Simulation summary

1. monoclinic SiWO<sub>5</sub> (space group No. 6), +1% biaxial strain in the (001) plane: GLLB-SC (remark: doubtful) hole mass (harmonic mean over directions) 5.059 m_e
2. rhombohedral ordered CdGe<sub>0.5</sub>Si<sub>0.5</sub>O<sub>3</sub> (space group No. 146): DFT-PBE (remark: doubtful) hole mass (harmonic mean over directions) 2.277 m_e
3. orthorhombic CaTiO<sub>3</sub> (space group No. 62), -1% biaxial strain in the (001) plane: DFT-PBEsol hole mass (harmonic mean over directions) 0.738 m_e, energy relative to the unstrained cell 2.481 meV/atom, mean in-plane stress, positive in tension -3.556 GPa
4. Cs2HgF4 (space group I4/mmm), at 2 GPa: DFT (r2SCAN) hole mass (harmonic mean over directions) 0.835 m_e
5. trigonal Ge<sub>2</sub>Sc<sub>2</sub>Se<sub>5</sub> (space group No. 164): DFT (LDA) hole mass (harmonic mean over directions) 1.038 m_e
6. monoclinic ordered W<sub>0.25</sub>Mo<sub>0.75</sub>S<sub>1.25</sub>Se<sub>0.75</sub> (space group No. 8): DFT-PBE hole mass (harmonic mean over directions) 0.754 m_e
7. orthorhombic Ge<sub>2</sub>N<sub>2</sub>O (space group No. 36), -0.5% biaxial strain in the (001) plane: DFT-PBE hole mass (harmonic mean over directions) 1.504 m_e, energy relative to the unstrained cell 0.416 meV/atom, mean in-plane stress, positive in tension -0.926 GPa
8. rhombohedral AlB<sub>4</sub>N<sub>5</sub> (space group No. 160): GFN1-xTB (tight binding) hole mass (harmonic mean over directions) 2.795 m_e, shear modulus (Hill average) 211.1 GPa, Young's modulus (Hill average) 510.3 GPa, elastic constant C11 613.1 GPa, elastic constant C12 134.9 GPa
9. rhombohedral Ca<sub>3</sub>AsPO<sub>8</sub> (space group No. 160): DFT-PBEsol (remark: doubtful) hole mass (harmonic mean over directions) 2.332 m_e
10. rhombohedral LaYAl<sub>2</sub>O<sub>6</sub> (space group No. 155): vdW-DF-C09 (remark: doubtful) hole mass (harmonic mean over directions) 0.985 m_e
11. monoclinic InP<sub>2</sub>N<sub>3</sub> (space group No. 8): LAK hole mass (harmonic mean over directions) 0.631 m_e
12. rhombohedral ordered Hf<sub>0.5</sub>Ti<sub>0.5</sub>O<sub>2</sub> (space group No. 166), at 20 GPa: DFT-PBE hole mass (harmonic mean over directions) 0.636 m_e
13. monoclinic In<sub>2</sub>GaAlS<sub>5</sub>O (space group No. 8), -3.6% uniaxial strain along [010], other dimensions held: optB88-vdW (remark: doubtful) hole mass (harmonic mean over directions) 0.621 m_e
14. tetragonal KLuSn<sub>2</sub>O<sub>6</sub> (space group No. 123): DFT (r2SCAN) hole mass (harmonic mean over directions) 1.512 m_e
15. cubic SrTiO3 (space group Pm-3m): DFT-PBEsol (remark: doubtful) hole mass (harmonic mean over directions) 1.141 m_e
16. monoclinic CaMgNH (space group No. 5): DFT (r2SCAN) hole mass (harmonic mean over directions) 1.178 m_e, energy relative to the I-4m2 order -92.25 meV/atom
17. trigonal SnSi<sub>5</sub>C<sub>6</sub> (space group No. 156): GFN1-xTB (tight binding) hole mass (harmonic mean over directions) 1.193 m_e, shear modulus (Hill average) 124.3 GPa, Young's modulus (Hill average) 309.1 GPa, elastic constant C11 397.9 GPa, elastic constant C12 129.0 GPa
18. tetragonal PbZrO<sub>2</sub>Se (space group No. 123): DFT (LDA) hole mass (harmonic mean over directions) 0.145 m_e, shear modulus (Hill average) 57.16 GPa, Young's modulus (Hill average) 148.0 GPa, elastic constant C11 326.6 GPa, elastic constant C12 112.2 GPa
19. Pb2ZrTiO6 (space group Pmm2), +1.12% shear strain between [100] and [001]: DFT (LDA) (remark: doubtful) hole mass (harmonic mean over directions) 0.483 m_e
20. trigonal Mg<sub>2</sub>PI (space group No. 156): DFT (LDA) hole mass (harmonic mean over directions) 0.386 m_e
21. orthorhombic MgSO<sub>4</sub> (space group No. 63), +5.4% shear strain between [010] and [100]: PBE+D3(BJ) (remark: doubtful) hole mass (harmonic mean over directions) 1.938 m_e
22. cubic ordered Ge<sub>0.5</sub>Si<sub>0.5</sub>O<sub>2</sub> (space group No. 216): PBEsol+U (remark: doubtful) hole mass (harmonic mean over directions) 1.711 m_e
23. nitratine (NaNO<sub>3</sub>) (space group No. 167): DFT (LDA) (remark: doubtful) hole mass (harmonic mean over directions) 6.240 m_e
24. arsenopyrite FeAsS, -4.5% biaxial strain in the (100) plane: DFT (LDA) (remark: doubtful) hole mass (harmonic mean over directions) 1.479 m_e, energy relative to the unstrained cell 89.47 meV/atom, mean in-plane stress, positive in tension -25.06 GPa
25. Tl2ClBr (space group P4mm): DFT-PBE hole mass (harmonic mean over directions) 0.459 m_e
26. tetragonal ordered Hf<sub>0.75</sub>Ti<sub>0.25</sub>O<sub>2</sub> (space group No. 121), -1.2% uniaxial strain along [110]: DFT (r2SCAN) hole mass (harmonic mean over directions) 1.663 m_e, energy relative to the unstrained cell -0.295 meV/atom, uniaxial stress, positive in tension 0.503 GPa
27. tetragonal YSc<sub>2</sub>GaN<sub>4</sub> (space group No. 123), +0.75% biaxial strain in the (001) plane: DFT-PBE hole mass (harmonic mean over directions) 0.346 m_e, energy relative to the unstrained cell 1.205 meV/atom, mean in-plane stress, positive in tension 2.165 GPa
28. monoclinic ordered ZnTe<sub>0.75</sub>S<sub>0.25</sub> (space group No. 8), +2% uniaxial strain along [010]: DFT-PBEsol hole mass (harmonic mean over directions) 0.231 m_e, energy relative to the unstrained cell 1.996 meV/atom, uniaxial stress, positive in tension 1.295 GPa
29. tetragonal GaAl<sub>2</sub>P<sub>3</sub> (space group No. 119), +1% biaxial strain in the (100) plane: rSCAN hole mass (harmonic mean over directions) 0.327 m_e, energy relative to the unstrained cell 2.336 meV/atom, mean in-plane stress, positive in tension 1.896 GPa
30. rhombohedral ScYO<sub>3</sub> (space group No. 161), -0.75% uniaxial strain along [0001]: DFT (r2SCAN) (remark: doubtful) hole mass (harmonic mean over directions) 1.710 m_e
31. trigonal ordered Sc<sub>0.25</sub>In<sub>0.5</sub>Ga<sub>0.25</sub>N (space group No. 156), +2.4% biaxial strain in the (0001) plane, other dimensions held: WC hole mass (harmonic mean over directions) 0.330 m_e
32. CoCO3 (space group R-3c): LDA+U (remark: doubtful) hole mass (harmonic mean over directions) 3.772 m_e